Simulation summary

Q: What does HSE06-D3(BJ)//r2SCAN+rVV10 give for the reaction Si-H* + RuCp2 → Si-Ru(C5H5)* + CpH (RuCp2 = bis(cyclopentadienyl)ruthenium) on H-terminated Si(100)-(2×1), one H per surface dimer atom (in-plane cell area 1.18 nm²) (remark: r2SCAN+rVV10 missed its lab check on barriers)?
A: The surface reaction barrier starting from the adsorbed state is 1.84 eV and the saddle-point energy relative to the isolated reactants is 1.16 eV.

Q: What does ωB97M-V//r2SCAN+rVV10 with a CCSD(T) cluster correction give for the etch step (*O)2Si(OH)2 + H2O(g) → (*O)Si(OH)3 + *OH (H2O breaking the Si-O back bond) on a-SiO2, surface OH number density = 4.1 per nm² (initial Si site coordination: 4 O at 1.60/1.63/1.64/1.64 Å, A_cell = 1.45 nm²) (remark: r2SCAN+rVV10 missed its lab check on barriers; a higher saddle may lie on the way; one patch of a glass that a learned potential made; one site of one small amorphous model; the surface is metastable, as it has a lower form)?
A: The E(TS) − E(adsorbed state) is 1.42 eV and the ΔE_TS (relative to the separated reactants) is 0.85 eV.

Q: What does r2SCAN+rVV10 give for the reaction SiCl2(g) + H* → SiHCl2* (insertion in a surface bond) at a surface Si atom on H-covered 4H-SiC(11-20) (1.07 nm² cell) (remark: not checked against measurements)?
A: The barrier height referenced to the adsorbed state is 0.78 eV, the energy of the transition state above the separated reactants is 0.19 eV, the ΔE‡_rev is 1.85 eV and the overall barrier height, largest energy difference between any state and a later, higher one is 0.78 eV.

Q: What does r2SCAN+rVV10 give for the reaction N-H* + HfI4 → N-HfI3* + HI on amorphous Si3N4 surface with 4.3 NH2 nm⁻² and 4.3 NH nm⁻² (in-plane cell area 1.16 nm²) (remark: this method missed its lab check on barriers; includes a surface proton's move; its edge-sharing tetrahedra may be unusually reactive; one patch of a glass that a learned potential made; the slab has a lower form)?
A: The surface reaction barrier starting from the adsorbed state is 0.95 eV.

Task: estimate the r2SCAN+rVV10 result for the reaction MoCl5 → MoCl5* (between the inhibitors) at a full inhibitor layer of butanethiol (bound by BuSH → C4H9S* + ½ H2; 5.7 per nm²), less one molecule per cell, on bare Ru(0001) (1.57 nm² cell) (remark: not checked against measurements; the adsorbed precursor is ionized, so this holds only at about one per cell; the inhibitors move aside, over an unknown barrier; the top may be a constrained point on the way into the layer).
Answer: surface reaction barrier starting from the adsorbed state 0.34 eV

Task: estimate the RPBE//r2SCAN+rVV10 result for the reaction Si3H8(g) → Si2H5* + SiH3* (dissociative adsorption) at two bonded surface atoms (bare Ge and bare Ge) on H-covered Ge(110) surface, apart from the reacting sites (in-plane supercell area 1.36 nm²) (remark: r2SCAN+rVV10 missed its lab check on barriers).
Answer: barrier height referenced to the adsorbed state 0.96 eV, energy of the transition state above the separated reactants 1.28 eV, ΔE‡_rev 1.87 eV and overall barrier height, largest energy difference between any state and a later, higher one 1.28 eV

Task: estimate the HSE06-D3(BJ)//r2SCAN+rVV10 result for the reaction Te (adatom) + P (top layer) → Te (top layer) + P (adatom) (an adatom's exchange into the top layer) on clean GaP(110) (1.25 nm² cell) (remark: not checked against measurements; a lower path may exist).
Answer: activation energy barrier (E_a) 1.99 eV and ΔE‡_rev 1.14 eV

Task: estimate the RPBE//r2SCAN+rVV10 result for the reaction MoO2Cl2 → MoO2Cl* + Cl* on bare (100) face of TiN (in-plane cell area 1.16 nm²) (remark: r2SCAN+rVV10 missed its lab check on barriers).
Answer: surface reaction barrier starting from the adsorbed state 0.84 eV and saddle-point energy relative to the isolated reactants -1.60 eV

Q: What does HSE06-D3(BJ)//r2SCAN+rVV10 give for the reaction SiCl2(g) + H* → SiHCl2* (insertion in a surface bond) at a surface Ge atom next to Si on H-covered Si(001)-2×1 (2.36 nm² cell) (remark: not checked against measurements)?
A: The barrier height referenced to the adsorbed state is 0.64 eV, the energy of the transition state above the separated reactants is -0.15 eV, the ΔE‡_rev is 2.16 eV and the overall barrier height, largest energy difference between any state and a later, higher one is 0.64 eV.

Q: What does rev-vdW-DF2//r2SCAN+rVV10 give for the reaction HBpin → B(pin)* + H* (HBpin = pinacolborane) on non-crystalline Al2O3 with 7.2 surface OH groups per square nanometer (in-plane cell area 1.11 nm²) (remark: r2SCAN+rVV10 missed its lab check on barriers; includes a surface proton's move; one patch of a glass that a learned potential made; the slab has a lower form)?
A: The surface reaction barrier starting from the adsorbed state is 0.75 eV.

Task: estimate the r2SCAN on r2SCAN+rVV10 geometries result for the reaction Ti-O + HF → Ti-F + H-O of one molecule with one Ti-O bond in glassy TiO2 (one site chosen for a low-lying TS, d(Ti–O) = 1.78 Å, ∠Ti–O–Ti = 131°, 5 O on the attacked Ti, 2 Ti on the leaving O) (remark: barely checked against measurements; a learned potential made the glass; other bonds change too; probably about 0.2 eV too low, to judge by coupled cluster on molecules; the search is unsure in glasses with a metal; includes the molecule's move from another atom, where it may react more easily; the attacked bond doesn't fully break).
Answer: transition-state energy above the molecule's lowest state beside the bond 0.13 eV

Q: What does ωB97M-V//r2SCAN+rVV10 give for the reaction Mo(cht)(CO)3 → Mo(cht)(CO)2* + CO (Mo(cht)(CO)3 = tricarbonyl(cycloheptatriene)molybdenum) on non-crystalline Ta2O5 with 4.7 surface OH groups per square nanometer (in-plane cell area 1.27 nm²) (remark: r2SCAN+rVV10 missed its lab check on barriers; one patch of a glass that a learned potential made; other bonds change too; the slab has a lower form)?
A: The surface reaction barrier starting from the adsorbed state is 1.57 eV and the saddle-point energy relative to the isolated reactants is 0.13 eV.

Q: What does r2SCAN+rVV10 give for the reaction CH3* + H* → CH4(g) (recombinative desorption) at two neighbouring top atoms (Ga-CH3 and Ga-H) on strained H/GaN(0001) (ε_∥ = −3.0%, H-covered away from the active site) (three-quarters of the surface atoms H-terminated, A = 0.99 nm² per cell) (remark: this method missed its lab check on barriers)?
A: The activation energy barrier (E_a) is 2.53 eV and the reverse barrier height with respect to the products in their adsorbed state is 0.39 eV.

Q: What does optB88-vdW//r2SCAN+rVV10 give for the reaction BuSH → SBu* + H* (by S-H scission; BuSH = butanethiol) on pristine C54-TiSi2(001) (in-plane cell area 1.57 nm²) (remark: r2SCAN+rVV10 missed its lab check on barriers; the slab has a lower form)?
A: The surface reaction barrier starting from the adsorbed state is 0.32 eV and the saddle-point energy relative to the isolated reactants is -1.11 eV.

Q: What does RPBE//r2SCAN+rVV10 give for the reaction O-H* + O-Zr(NMe2)3* → (O)2Zr(NMe2)2* + HNMe2 (later ligand exchange; following O-H* + Zr(NMe2)4 → O-Zr(NMe2)3* + HNMe2; the grafted Zr is bonded to two O of the surface) on hydroxylated m-ZrO2(-111) with 4.5 bridging OH groups per nm² (in-plane supercell area 1.33 nm²) (remark: r2SCAN+rVV10 missed its lab check on barriers)?
A: The activation energy barrier (E_a) is 0.85 eV and the reverse barrier height with respect to the products in their adsorbed state is 0.68 eV.

Q: What does r2SCAN+rVV10 give for the reaction Ru(EtCp)(NC4H4) → Ru(EtCp)* + NC4H4* (Ru(EtCp)(NC4H4) = (ethylcyclopentadienyl)(pyrrolyl)ruthenium) on Co (0001), bare (in-plane cell area 0.84 nm²) (remark: this method missed its lab check on barriers; crowded by its periodic images; from a constrained structure, not a true saddle; the adsorbed molecule has a nearly broken bond)?
A: The surface reaction barrier starting from the adsorbed state is 0.81 eV.

Q: What does rev-vdW-DF2//r2SCAN+rVV10 give for the reaction AcOH → C2H3O2* + H* (by C-H scission; AcOH = acetic acid) on Pt (111), bare (in-plane cell area 1.07 nm²) (remark: r2SCAN+rVV10 missed its lab check on barriers; its electronic state is in doubt)?
A: The surface reaction barrier starting from the adsorbed state is 1.07 eV and the saddle-point energy relative to the isolated reactants is 0.42 eV.